Relaxed structures from a DFT study of the etch step (*NH)(*O)Si(OH)2 + H2O(g) + H2O(g) → (*O)Si(OH)3 + *NH2 + H2O(g) (H2O breaking the Si-N back bond, with a second H2O as the proton's relay; once the site has reacted with 1 H2O) on amorphous Si2N2O with 1.7 NH2, 3.4 OH and 3.4 NH per nm²

They can include metastable forms, forms that only their symmetry keeps from distorting, and reference structures, such as a clean host or a free molecule. Many lattices were held, and may come from another functional. Learned potentials proposed many of the starting structures, and made any amorphous part.

A slab (30 H, 38 N, 21 O and 35 Si atoms), relaxed in r2SCAN+rVV10 with the first 43 atoms held:
124
Lattice="10.922 0 0 0.0679 10.7905 0 0 0 27.5" pbc="T T F"
H 0.708 9.594 6
H 10.115 7.177 6.79
N 0.896 10.101 6.853
H 7.609 5.787 6.981
H 4.85 7.588 7.139
H 3.106 3.447 7.18
H 0.412 4.178 7.151
H 6.426 8.573 7.28
H 3.903 5.499 7.486
H 7.761 3.693 7.649
O 9.733 1.228 7.785
H 4.053 0.94 7.923
N 7.094 8.241 7.956
Si 10.594 10.637 7.956
N 2.712 3.195 8.079
Si 4.576 6.609 8.206
Si 7.427 6.565 8.23
Si 10.137 7.73 8.165
N 9.49 9.339 8.226
N 7.232 0.273 8.261
Si 1.631 9.395 8.302
H 3.095 9.39 8.338
N 7.762 3.069 8.437
Si 1.142 3.917 8.402
H 6.286 0.528 8.525
Si 8.35 1.501 8.583
N 0.922 7.84 8.628
Si 3.59 1.934 8.909
Si 7.85 9.495 8.861
N 6.018 6.035 9.082
N 8.939 6.819 9.06
N 0.775 10.541 9.269
N 3.588 7.161 9.469
O 0.424 2.97 9.571
N 1.164 5.246 9.554
Si 1.85 6.815 9.665
O 4.874 2.335 9.835
O 2.588 1.441 10.069
Si 8.107 3.356 10.133
N 8.503 1.684 10.305
N 9.365 4.446 10.44
Si 9.002 6.091 10.548
Si 0.161 4.258 10.594
Si 1.467 0.426 10.616
N 7.666 9.663 10.608
Si 6.155 5.459 10.714
N 6.692 3.832 10.947
Si 3.832 7.156 11.19
Si 7.782 0.539 11.259
Si 5.578 2.565 11.283
N 7.5 6.34 11.339
O 10.331 6.601 11.31
O 2.442 9.999 11.266
N 2.097 7.23 11.351
O 4.785 5.863 11.484
N 0.47 1.014 11.931
N 6.281 1.112 11.956
Si 1.804 8.748 12.079
N 0.139 9.08 12.146
O 4.402 8.339 12.151
O 4.606 3.358 12.281
Si 7.969 9.216 12.309
N 0.381 3.998 12.356
N 8.817 10.726 12.536
Si 10.41 7.609 12.598
Si 10.478 10.6 12.735
Si 0.866 2.409 12.893
Si 7.923 6.447 12.982
N 8.805 7.911 12.973
Si 5.919 0.177 13.423
N 2.483 2.3 13.352
N 6.627 9.335 13.381
Si 3.761 3.388 13.632
Si 10.588 5.03 13.678
N 8.852 5.164 13.652
N 0.327 6.657 13.743
N 2.327 8.599 13.72
Si 3.987 8.978 13.653
N 4.299 10.689 13.681
O 3.463 4.885 14.175
N 6.771 6.474 14.221
O 0.052 2.135 14.302
Si 3.279 1.141 14.391
O 10.686 10.47 14.38
O 6.637 0.948 14.686
O 6.784 3.648 14.695
Si 6.442 8.121 14.677
Si 1.42 7.551 14.77
N 4.423 2.382 14.863
Si 7.574 5.051 14.894
N 4.793 8.313 14.995
Si 0.388 0.859 15.267
Si 6.056 2.332 15.348
N 10.887 4.481 15.318
N 2.072 0.589 15.459
H 10.347 3.645 15.519
H 4.281 7.622 15.534
H 10.866 9.025 15.507
Si 3.192 5.129 15.779
N 2.415 6.644 15.827
H 1.277 4.134 15.929
H 10.494 5.214 15.91
O 0.565 8.388 15.893
O 7.447 8.427 15.94
H 2.345 10.553 16.013
H 7.622 9.361 16.096
O 2.216 3.972 16.384
N 8.065 5.202 16.511
O 4.566 5.152 16.648
O 10.592 0.99 16.711
H 2.221 6.951 16.776
H 8.075 6.138 16.897
N 6.372 2.274 17.02
H 7.65 4.532 17.149
H 0.279 1.311 17.402
H 6.932 1.506 17.359
H 4.531 4.597 17.449
H 1.848 2.948 17.558
H 5.647 2.518 17.685
O 1.611 2.381 18.351
H 3.333 2.917 18.788
O 4.202 3.369 18.839
H 1.047 2.952 18.884
H 4.365 3.529 19.773

A slab (30 H, 38 N, 21 O and 35 Si atoms), relaxed in r2SCAN+rVV10 with the first 43 atoms held:
124
Lattice="10.922 0 0 0.0679 10.7905 0 0 0 27.5" pbc="T T F"
H 0.708 9.594 6
H 10.115 7.177 6.79
N 0.896 10.101 6.853
H 7.609 5.787 6.981
H 4.85 7.588 7.139
H 3.106 3.447 7.18
H 0.412 4.178 7.151
H 6.426 8.573 7.28
H 3.903 5.499 7.486
H 7.761 3.693 7.649
O 9.733 1.228 7.785
H 4.053 0.94 7.923
N 7.094 8.241 7.956
Si 10.594 10.637 7.956
N 2.712 3.195 8.079
Si 4.576 6.609 8.206
Si 7.427 6.565 8.23
Si 10.137 7.73 8.165
N 9.49 9.339 8.226
N 7.232 0.273 8.261
Si 1.631 9.395 8.302
H 3.095 9.39 8.338
N 7.762 3.069 8.437
Si 1.142 3.917 8.402
H 6.286 0.528 8.525
Si 8.35 1.501 8.583
N 0.922 7.84 8.628
Si 3.59 1.934 8.909
Si 7.85 9.495 8.861
N 6.018 6.035 9.082
N 8.939 6.819 9.06
N 0.775 10.541 9.269
N 3.588 7.161 9.469
O 0.424 2.97 9.571
N 1.164 5.246 9.554
Si 1.85 6.815 9.665
O 4.874 2.335 9.835
O 2.588 1.441 10.069
Si 8.107 3.356 10.133
N 8.503 1.684 10.305
N 9.365 4.446 10.44
Si 9.002 6.091 10.548
Si 0.161 4.258 10.594
Si 1.466 0.427 10.615
N 7.66 9.668 10.609
Si 6.158 5.463 10.716
N 6.692 3.834 10.951
Si 3.833 7.158 11.189
Si 7.775 0.547 11.265
Si 5.569 2.574 11.284
N 7.504 6.341 11.346
O 10.327 6.606 11.311
O 2.442 10.003 11.272
N 2.1 7.233 11.35
O 4.79 5.872 11.487
N 0.458 1.015 11.917
N 6.28 1.127 11.976
Si 1.801 8.749 12.079
N 0.137 9.078 12.137
O 4.569 3.376 12.243
O 4.41 8.339 12.155
Si 7.97 9.218 12.302
N 0.377 4.002 12.352
N 8.813 10.728 12.536
Si 10.414 7.606 12.603
Si 10.476 10.599 12.719
Si 0.847 2.411 12.883
Si 7.938 6.441 12.989
N 8.808 7.918 12.984
N 2.462 2.289 13.336
Si 5.918 0.195 13.448
N 6.632 9.349 13.381
Si 3.732 3.392 13.602
Si 3.982 8.982 13.646
Si 10.608 5.025 13.706
N 8.864 5.168 13.676
N 0.335 6.66 13.745
N 2.329 8.598 13.719
N 4.299 10.683 13.706
O 3.427 4.879 14.154
N 6.784 6.488 14.229
O 0.019 2.13 14.283
Si 3.267 1.151 14.386
O 10.689 10.461 14.365
O 6.618 0.949 14.733
O 6.789 3.665 14.739
Si 6.45 8.132 14.655
N 4.427 2.383 14.8
Si 1.43 7.545 14.779
Si 7.587 5.063 14.922
N 4.789 8.304 15.003
Si 0.372 0.866 15.247
N 0.06 4.477 15.315
Si 6.035 2.352 15.36
H 4.295 7.511 15.412
N 2.055 0.61 15.463
H 10.938 9.083 15.451
H 10.409 3.685 15.582
Si 3.253 5.15 15.774
N 2.424 6.646 15.832
H 8.053 9.214 15.764
H 10.71 5.243 15.931
O 0.567 8.406 15.879
O 7.378 8.554 15.962
H 2.328 10.588 16.038
H 1.508 4.005 16.127
O 2.424 3.975 16.519
N 8.084 5.22 16.53
O 4.729 5.265 16.457
H 4.862 9.362 16.644
O 10.507 0.941 16.663
H 2.289 6.975 16.785
H 8.196 6.142 16.927
N 6.27 2.333 17.049
H 7.734 4.545 17.196
H 4.756 5.87 17.23
H 0.092 1.241 17.42
H 6.156 9.408 17.381
H 6.167 1.428 17.492
H 5.684 3.004 17.535
O 5.212 9.57 17.539
H 4.701 8.056 18.202
O 4.386 7.137 18.396
H 4.449 7.023 19.347

A slab (30 H, 38 N, 21 O and 35 Si atoms), relaxed in r2SCAN+rVV10 with the first 43 atoms held:
124
Lattice="10.922 0 0 0.0679 10.7905 0 0 0 27.5" pbc="T T F"
H 0.708 9.594 6
H 10.115 7.177 6.79
N 0.896 10.101 6.853
H 7.609 5.787 6.981
H 4.85 7.588 7.139
H 3.106 3.447 7.18
H 0.412 4.178 7.151
H 6.426 8.573 7.28
H 3.903 5.499 7.486
H 7.761 3.693 7.649
O 9.733 1.228 7.785
H 4.053 0.94 7.923
N 7.094 8.241 7.956
Si 10.594 10.637 7.956
N 2.712 3.195 8.079
Si 4.576 6.609 8.206
Si 7.427 6.565 8.23
Si 10.137 7.73 8.165
N 9.49 9.339 8.226
N 7.232 0.273 8.261
Si 1.631 9.395 8.302
H 3.095 9.39 8.338
N 7.762 3.069 8.437
Si 1.142 3.917 8.402
H 6.286 0.528 8.525
Si 8.35 1.501 8.583
N 0.922 7.84 8.628
Si 3.59 1.934 8.909
Si 7.85 9.495 8.861
N 6.018 6.035 9.082
N 8.939 6.819 9.06
N 0.775 10.541 9.269
N 3.588 7.161 9.469
O 0.424 2.97 9.571
N 1.164 5.246 9.554
Si 1.85 6.815 9.665
O 4.874 2.335 9.835
O 2.588 1.441 10.069
Si 8.107 3.356 10.133
N 8.503 1.684 10.305
N 9.365 4.446 10.44
Si 9.002 6.091 10.548
Si 0.161 4.258 10.594
Si 1.464 0.427 10.614
N 7.66 9.668 10.616
Si 6.155 5.461 10.714
N 6.692 3.832 10.95
Si 3.835 7.162 11.19
Si 7.779 0.543 11.264
Si 5.573 2.571 11.283
N 7.502 6.339 11.335
O 10.33 6.6 11.312
O 2.44 10.007 11.277
N 2.101 7.235 11.351
O 4.786 5.868 11.483
N 0.445 1.012 11.911
N 6.284 1.126 11.976
Si 1.804 8.75 12.084
N 0.138 9.077 12.139
O 4.581 3.38 12.25
O 4.414 8.342 12.153
Si 7.963 9.221 12.326
N 0.373 4.003 12.354
N 8.81 10.733 12.545
Si 10.409 7.607 12.601
Si 10.472 10.593 12.724
Si 0.832 2.406 12.872
Si 7.92 6.447 12.977
N 8.803 7.912 12.971
N 2.455 2.283 13.295
Si 5.917 0.182 13.438
N 6.641 9.351 13.425
Si 3.697 3.405 13.575
Si 10.602 5.036 13.694
N 8.864 5.178 13.665
N 0.334 6.664 13.747
N 2.336 8.598 13.722
Si 3.999 8.972 13.659
N 4.3 10.69 13.675
O 3.365 4.884 14.134
N 6.753 6.464 14.195
Si 3.261 1.144 14.342
O 0.033 2.128 14.288
O 10.689 10.46 14.367
O 6.593 0.994 14.722
Si 6.456 8.107 14.722
N 4.386 2.41 14.796
O 6.85 3.653 14.783
Si 1.433 7.552 14.778
Si 7.599 5.093 14.913
N 4.801 8.321 15.006
Si 0.39 0.852 15.244
Si 5.982 2.396 15.334
N 10.935 4.479 15.32
N 2.073 0.607 15.433
H 10.397 3.647 15.535
H 10.844 8.99 15.524
H 4.284 7.652 15.566
Si 3.215 5.14 15.761
N 2.433 6.648 15.839
H 10.568 5.213 15.928
O 0.577 8.386 15.903
H 7.69 0.326 16.013
H 1.381 4.084 16.016
O 7.45 8.289 15.988
H 2.362 10.602 16.025
H 7.684 9.174 16.366
O 2.306 3.972 16.451
O 4.64 5.226 16.535
N 8.1 5.324 16.519
O 10.596 0.966 16.691
H 8.135 6.304 16.792
H 2.22 6.935 16.79
O 8.084 10.726 16.844
H 8.957 0.188 16.888
H 5.02 4.406 16.898
N 5.998 2.498 17.05
H 7.622 4.785 17.229
H 0.272 1.352 17.388
H 5.27 1.953 17.5
H 6.872 2.269 17.513
H 1.921 2.759 17.637
O 1.503 2.108 18.25
H 1.255 2.617 19.027

A slab (28 H, 38 N, 20 O and 35 Si atoms), relaxed in r2SCAN+rVV10 with the first 43 atoms held:
121
Lattice="10.922 0 0 0.0679 10.7905 0 0 0 27.5" pbc="T T F"
H 0.708 9.594 6
H 10.115 7.177 6.79
N 0.896 10.101 6.853
H 7.609 5.787 6.981
H 4.85 7.588 7.139
H 3.106 3.447 7.18
H 0.412 4.178 7.151
H 6.426 8.573 7.28
H 3.903 5.499 7.486
H 7.761 3.693 7.649
O 9.733 1.228 7.785
H 4.053 0.94 7.923
N 7.094 8.241 7.956
Si 10.594 10.637 7.956
N 2.712 3.195 8.079
Si 4.576 6.609 8.206
Si 7.427 6.565 8.23
Si 10.137 7.73 8.165
N 9.49 9.339 8.226
N 7.232 0.273 8.261
Si 1.631 9.395 8.302
H 3.095 9.39 8.338
N 7.762 3.069 8.437
Si 1.142 3.917 8.402
H 6.286 0.528 8.525
Si 8.35 1.501 8.583
N 0.922 7.84 8.628
Si 3.59 1.934 8.909
Si 7.85 9.495 8.861
N 6.018 6.035 9.082
N 8.939 6.819 9.06
N 0.775 10.541 9.269
N 3.588 7.161 9.469
O 0.424 2.97 9.571
N 1.164 5.246 9.554
Si 1.85 6.815 9.665
O 4.874 2.335 9.835
O 2.588 1.441 10.069
Si 8.107 3.356 10.133
N 8.503 1.684 10.305
N 9.365 4.446 10.44
Si 9.002 6.091 10.548
Si 0.161 4.258 10.594
Si 1.474 0.427 10.613
N 7.66 9.652 10.596
Si 6.154 5.451 10.716
N 6.683 3.821 10.95
Si 7.769 0.53 11.242
Si 3.821 7.143 11.185
O 2.456 9.993 11.243
Si 5.569 2.555 11.305
O 10.341 6.618 11.262
N 7.506 6.318 11.351
N 2.092 7.227 11.352
O 4.775 5.847 11.485
N 6.251 1.07 11.92
N 0.535 1.048 11.954
Si 1.796 8.758 12.061
N 0.131 9.11 12.072
O 4.361 8.322 12.16
Si 7.962 9.203 12.291
O 4.68 3.326 12.42
N 0.438 4.024 12.352
Si 10.399 7.642 12.527
N 8.816 10.719 12.509
Si 10.484 10.629 12.689
Si 0.935 2.452 12.939
Si 7.963 6.416 12.988
N 8.804 7.904 12.953
N 6.605 9.272 13.339
Si 5.907 0.124 13.389
N 2.54 2.376 13.535
N 8.92 5.14 13.662
Si 10.663 5.076 13.712
N 0.299 6.732 13.685
N 2.269 8.651 13.73
Si 3.944 8.949 13.659
N 4.28 10.648 13.683
Si 3.936 3.33 13.842
N 6.797 6.394 14.218
O 0.075 2.12 14.315
O 10.709 10.464 14.316
Si 3.312 1.087 14.468
O 6.696 0.859 14.598
Si 6.427 8.054 14.637
O 6.946 3.497 14.689
O 3.95 4.73 14.704
Si 1.253 7.691 14.762
Si 7.638 4.96 14.851
N 4.532 2.206 15.01
N 4.773 8.234 14.951
Si 0.377 0.824 15.246
H 2.588 5.967 15.193
N 0.117 4.554 15.304
N 2.065 0.583 15.543
Si 6.223 2.194 15.453
H 10.541 3.704 15.536
H 1.085 4.363 15.543
H 4.326 7.519 15.508
H 10.582 9.03 15.533
N 2.16 6.678 15.785
O 7.406 8.361 15.919
O 0.376 8.488 15.887
H 2.309 10.522 16.072
H 7.341 9.259 16.261
Si 4.146 4.593 16.379
H 1.509 6.208 16.411
N 7.886 5.212 16.537
O 10.47 0.911 16.643
H 2.796 2.876 16.744
O 5.525 3.858 16.832
H 8.062 6.184 16.78
H 3.511 6.604 16.892
H 7.575 1.005 16.963
N 6.845 1.7 16.954
O 2.823 3.82 16.954
H 6.31 4.47 16.951
H 8.572 4.622 16.994
O 4.305 6.046 17.068
H 0.059 0.941 17.455
H 6.771 2.225 17.806

A slab (28 H, 38 N, 20 O and 35 Si atoms), relaxed in r2SCAN+rVV10 with the first 43 atoms held:
121
Lattice="10.922 0 0 0.0679 10.7905 0 0 0 27.5" pbc="T T F"
H 0.708 9.594 6
H 10.115 7.177 6.79
N 0.896 10.101 6.853
H 7.609 5.787 6.981
H 4.85 7.588 7.139
H 3.106 3.447 7.18
H 0.412 4.178 7.151
H 6.426 8.573 7.28
H 3.903 5.499 7.486
H 7.761 3.693 7.649
O 9.733 1.228 7.785
H 4.053 0.94 7.923
N 7.094 8.241 7.956
Si 10.594 10.637 7.956
N 2.712 3.195 8.079
Si 4.576 6.609 8.206
Si 7.427 6.565 8.23
Si 10.137 7.73 8.165
N 9.49 9.339 8.226
N 7.232 0.273 8.261
Si 1.631 9.395 8.302
H 3.095 9.39 8.338
N 7.762 3.069 8.437
Si 1.142 3.917 8.402
H 6.286 0.528 8.525
Si 8.35 1.501 8.583
N 0.922 7.84 8.628
Si 3.59 1.934 8.909
Si 7.85 9.495 8.861
N 6.018 6.035 9.082
N 8.939 6.819 9.06
N 0.775 10.541 9.269
N 3.588 7.161 9.469
O 0.424 2.97 9.571
N 1.164 5.246 9.554
Si 1.85 6.815 9.665
O 4.874 2.335 9.835
O 2.588 1.441 10.069
Si 8.107 3.356 10.133
N 8.503 1.684 10.305
N 9.365 4.446 10.44
Si 9.002 6.091 10.548
Si 0.161 4.258 10.594
Si 1.474 0.425 10.615
N 7.646 9.649 10.592
Si 6.156 5.454 10.718
N 6.686 3.823 10.949
Si 7.753 0.531 11.237
Si 3.816 7.146 11.195
Si 5.568 2.559 11.299
O 10.341 6.628 11.263
O 2.446 10.006 11.29
N 7.51 6.316 11.358
N 2.088 7.241 11.353
O 4.781 5.86 11.486
N 0.504 1.059 11.925
N 6.242 1.075 11.933
Si 1.81 8.755 12.112
N 0.143 9.116 12.14
O 4.332 8.313 12.202
N 0.447 4.036 12.333
Si 7.961 9.196 12.284
O 4.654 3.355 12.367
Si 10.409 7.633 12.543
N 8.803 10.714 12.496
Si 10.467 10.652 12.676
Si 0.924 2.457 12.893
Si 7.973 6.412 12.996
N 8.811 7.902 12.956
N 6.61 9.272 13.337
Si 5.897 0.115 13.402
N 2.531 2.345 13.449
N 8.937 5.137 13.674
Si 10.678 5.06 13.701
N 0.326 6.705 13.685
Si 3.942 8.916 13.721
N 4.274 10.622 13.71
Si 3.881 3.352 13.769
N 2.265 8.614 13.801
N 6.809 6.39 14.228
O 0.075 2.208 14.283
O 10.649 10.603 14.313
Si 3.3 1.096 14.425
O 6.671 0.849 14.63
O 3.796 4.767 14.578
Si 6.453 8.061 14.643
O 6.944 3.495 14.667
Si 1.157 7.712 14.813
N 4.507 2.242 14.935
Si 7.641 4.951 14.853
N 4.806 8.224 14.995
Si 0.364 0.938 15.241
H 10.548 9.288 15.223
N 0.216 4.569 15.289
Si 6.178 2.219 15.417
H 1.142 4.158 15.39
N 2.045 0.642 15.518
H 4.426 7.485 15.585
H 10.509 3.875 15.674
O 0.129 8.613 15.71
O 7.474 8.388 15.885
H 7.643 9.325 16.026
H 2.278 10.598 16.075
Si 4.015 4.694 16.24
H 1.304 5.926 16.175
N 1.777 6.84 16.177
N 7.905 5.175 16.532
O 10.475 1.056 16.643
H 3.168 6.592 16.638
H 2.827 2.89 16.706
O 5.409 3.998 16.726
H 8.23 6.096 16.81
O 2.753 3.842 16.854
H 6.171 4.609 16.887
O 4.092 6.173 16.851
N 6.732 1.831 16.973
H 8.384 4.447 17.048
H 1.387 7.322 16.983
H 7.226 0.969 17.125
H 0.072 1.126 17.447
H 6.436 2.293 17.812

A slab (28 H, 38 N, 20 O and 35 Si atoms), relaxed in r2SCAN+rVV10 with the first 43 atoms held:
121
Lattice="10.922 0 0 0.0679 10.7905 0 0 0 27.5" pbc="T T F"
H 0.708 9.594 6
H 10.115 7.177 6.79
N 0.896 10.101 6.853
H 7.608 5.787 6.981
H 4.85 7.588 7.139
H 3.106 3.447 7.18
H 0.412 4.178 7.15
H 6.426 8.573 7.28
H 3.903 5.499 7.486
H 7.761 3.693 7.649
O 9.733 1.228 7.785
H 4.053 0.94 7.923
N 7.094 8.241 7.956
Si 10.594 10.637 7.956
N 2.712 3.195 8.079
Si 4.576 6.609 8.206
Si 7.427 6.565 8.23
Si 10.137 7.73 8.165
N 9.49 9.339 8.226
N 7.232 0.273 8.261
Si 1.631 9.395 8.302
H 3.095 9.39 8.338
N 7.762 3.068 8.436
Si 1.142 3.917 8.402
H 6.286 0.528 8.525
Si 8.35 1.5 8.583
N 0.922 7.84 8.628
Si 3.59 1.934 8.909
Si 7.85 9.495 8.861
N 6.018 6.035 9.082
N 8.939 6.819 9.06
N 0.775 10.541 9.269
N 3.588 7.161 9.469
O 0.424 2.97 9.571
N 1.164 5.246 9.554
Si 1.85 6.815 9.665
O 4.874 2.335 9.835
O 2.588 1.441 10.069
Si 8.107 3.356 10.133
N 8.503 1.684 10.304
N 9.365 4.446 10.44
Si 9.002 6.091 10.548
Si 0.161 4.258 10.594
Si 1.474 0.425 10.615
N 7.65 9.65 10.591
Si 6.155 5.453 10.716
N 6.687 3.824 10.947
Si 7.759 0.531 11.238
Si 3.82 7.143 11.188
Si 5.568 2.562 11.301
O 10.34 6.617 11.278
O 2.445 9.995 11.266
N 7.506 6.321 11.351
N 2.088 7.229 11.353
O 4.779 5.854 11.484
N 0.517 1.048 11.943
N 6.252 1.082 11.931
Si 1.807 8.751 12.09
N 0.141 9.105 12.149
O 4.354 8.322 12.163
N 0.442 4.022 12.347
Si 7.966 9.196 12.281
O 4.661 3.36 12.373
N 8.811 10.713 12.494
Si 10.405 7.624 12.561
Si 10.471 10.642 12.694
Si 0.946 2.448 12.908
Si 7.961 6.41 12.991
N 8.806 7.898 12.958
N 6.617 9.277 13.332
Si 5.911 0.125 13.398
N 2.548 2.349 13.462
Si 10.666 5.041 13.691
N 8.921 5.132 13.656
N 0.311 6.694 13.718
Si 3.963 8.93 13.678
N 4.29 10.63 13.689
Si 3.906 3.346 13.789
N 2.29 8.609 13.759
N 6.809 6.396 14.232
O 0.095 2.2 14.302
O 10.636 10.582 14.337
Si 3.315 1.092 14.432
O 6.702 0.845 14.625
O 3.844 4.762 14.607
Si 6.458 8.069 14.637
O 6.932 3.503 14.693
Si 1.227 7.703 14.791
N 4.534 2.221 14.927
Si 7.637 4.956 14.861
N 4.804 8.227 14.961
Si 0.391 0.911 15.248
N 0.216 4.534 15.299
H 10.632 9.252 15.292
Si 6.191 2.202 15.427
N 2.058 0.571 15.474
H 4.407 7.439 15.457
H 10.714 3.658 15.574
O 0.249 8.589 15.757
H 10.793 5.257 15.928
H 1.861 5.816 15.902
O 7.469 8.411 15.883
H 7.647 9.35 15.995
H 2.293 10.517 16.013
N 1.954 6.812 16.066
H 1.934 3.913 16.263
Si 4.027 4.687 16.271
N 7.911 5.177 16.535
O 10.531 1.059 16.665
O 5.362 3.906 16.795
H 3.489 6.696 16.785
O 2.697 3.964 16.868
H 8.163 6.104 16.859
O 4.314 6.158 16.897
H 1.429 7.013 16.913
N 6.79 1.819 16.972
H 6.114 4.515 16.971
H 7.263 0.94 17.102
H 8.351 4.441 17.072
H 0.16 1.11 17.449
H 6.406 2.197 17.819

A slab (28 H, 38 N, 20 O and 35 Si atoms), relaxed in r2SCAN+rVV10 with the first 43 atoms held:
121
Lattice="10.922 0 0 0.0679 10.7905 0 0 0 27.5" pbc="T T F"
H 0.708 9.594 6
H 10.115 7.177 6.79
N 0.896 10.101 6.853
H 7.609 5.787 6.981
H 4.85 7.588 7.139
H 3.106 3.447 7.18
H 0.412 4.178 7.151
H 6.426 8.573 7.28
H 3.903 5.499 7.486
H 7.761 3.693 7.649
O 9.733 1.228 7.785
H 4.053 0.94 7.923
N 7.094 8.241 7.956
Si 10.594 10.637 7.956
N 2.712 3.195 8.079
Si 4.576 6.609 8.206
Si 7.427 6.565 8.23
Si 10.137 7.73 8.165
N 9.49 9.339 8.226
N 7.232 0.273 8.261
Si 1.631 9.395 8.302
H 3.095 9.39 8.338
N 7.762 3.069 8.437
Si 1.142 3.917 8.402
H 6.286 0.528 8.525
Si 8.35 1.501 8.583
N 0.922 7.84 8.628
Si 3.59 1.934 8.909
Si 7.85 9.495 8.861
N 6.018 6.035 9.082
N 8.939 6.819 9.06
N 0.775 10.541 9.269
N 3.588 7.161 9.469
O 0.424 2.97 9.571
N 1.164 5.246 9.554
Si 1.85 6.815 9.665
O 4.874 2.335 9.835
O 2.588 1.441 10.069
Si 8.107 3.356 10.133
N 8.503 1.684 10.305
N 9.365 4.446 10.44
Si 9.002 6.091 10.548
Si 0.161 4.258 10.594
Si 1.474 0.425 10.615
N 7.651 9.649 10.591
Si 6.155 5.453 10.716
N 6.687 3.824 10.947
Si 7.759 0.531 11.238
Si 3.819 7.143 11.188
Si 5.568 2.562 11.301
O 10.34 6.617 11.277
O 2.446 9.996 11.265
N 7.506 6.321 11.351
N 2.088 7.229 11.353
O 4.779 5.854 11.485
N 0.517 1.047 11.943
N 6.252 1.081 11.931
Si 1.807 8.751 12.089
N 0.141 9.105 12.146
O 4.354 8.322 12.163
N 0.442 4.021 12.347
Si 7.965 9.195 12.281
O 4.66 3.36 12.373
N 8.811 10.712 12.494
Si 10.405 7.624 12.559
Si 10.471 10.641 12.694
Si 0.946 2.447 12.909
Si 7.962 6.41 12.99
N 8.806 7.898 12.957
N 6.616 9.276 13.332
Si 5.911 0.124 13.399
N 2.547 2.348 13.463
Si 10.668 5.042 13.691
N 8.922 5.132 13.657
N 0.311 6.695 13.716
Si 3.962 8.93 13.678
N 4.29 10.629 13.69
Si 3.905 3.345 13.789
N 2.288 8.612 13.757
N 6.81 6.395 14.232
O 0.095 2.197 14.302
O 10.637 10.578 14.336
Si 3.315 1.091 14.433
O 6.701 0.844 14.625
O 3.844 4.761 14.608
Si 6.457 8.067 14.638
O 6.933 3.502 14.692
Si 1.227 7.704 14.789
N 4.534 2.221 14.927
Si 7.637 4.955 14.86
N 4.803 8.223 14.959
Si 0.389 0.906 15.248
N 0.222 4.534 15.297
H 10.62 9.24 15.304
Si 6.192 2.201 15.428
N 2.057 0.571 15.476
H 4.408 7.436 15.46
H 10.724 3.655 15.571
O 0.25 8.583 15.762
H 10.797 5.254 15.928
H 1.873 5.816 15.884
O 7.467 8.408 15.885
H 7.623 9.349 16.018
H 2.294 10.519 16.017
N 1.963 6.811 16.057
H 1.935 3.919 16.266
Si 4.029 4.686 16.271
N 7.911 5.175 16.535
O 10.529 1.054 16.664
O 5.365 3.903 16.795
H 3.496 6.694 16.784
O 2.699 3.966 16.87
H 8.159 6.103 16.859
O 4.32 6.157 16.896
H 1.439 7.002 16.906
N 6.79 1.816 16.971
H 6.116 4.512 16.972
H 7.287 0.95 17.099
H 8.354 4.44 17.071
H 0.159 1.119 17.447
H 6.419 2.198 17.822
